Calculated properties

vacuum-separated ZrO2 (111) slab containing 5 cation planes and constructed from the nonpolar orthorhombic structure (space group Pbcn), indexed with a = 5.0 Å, b = 5.6 Å, c = 5.2 Å, 2 × (O → 2 F) per 48 Å² surface cell on each side; r2SCAN+rVV10 (remark: not checked against measurements; the Pbcn crystal isn't quite a minimum); surface energy (mean of both faces, relative to the crystal and free HF and H2O at 0 K): -0.16 J/m²; excess energy over the bulk monoclinic (P21/c) polymorph and free HF and H2O molecules at 0 K: 94.8 meV per cation; ΔE per O → 2 F exchange vs. the bare slab (HF in, H2O out, negative if favorable): -2.547 eV; magnitude of the vacuum-level step across the film: 0.00 eV; change in ionization potential relative to the bare film (from the bulk VBM, averaged over both surfaces): 1.45 eV
slab model of the orthorhombic Pca21 HfO2 (101) surface (free-standing, 8 cation layers), slab at -1.5% equibiaxial strain, polar axis along [001], coverage of 1 OH⁻ (positive face) and 1 H⁺ (negative face) per 35 Å²; LDA on r2SCAN+rVV10 geometries (remark: not checked against measurements); surface energy (mean of both faces, relative to the equally strained crystal and free H2O at 0 K): 1.36 J/m²; energy relative to the bulk monoclinic (P21/c) phase without strain and free H2O at 0 K: 423.3 meV per cation; bulk energy difference ΔE (equally strained parent crystal minus unstrained monoclinic P21/c): 49.6 meV per cation
slab model of the orthorhombic Pca21 Hf0.5Zr0.5O2 (010) surface (free-standing, 6 cation layers), bare slab strained biaxially to +3%, with c as the polar axis and Hf planes alternating with Zr planes; LDA on r2SCAN+rVV10 geometries (remark: not checked against measurements); surface energy (mean of both faces, relative to the equally strained crystal): 1.84 J/m²; energy with respect to strain-free monoclinic bulk (P21/c): 695.5 meV per cation; bulk energy difference ΔE (equally strained parent crystal minus unstrained monoclinic P21/c): 155.4 meV per cation; magnitude of the vacuum-level step across the film: 0.00 eV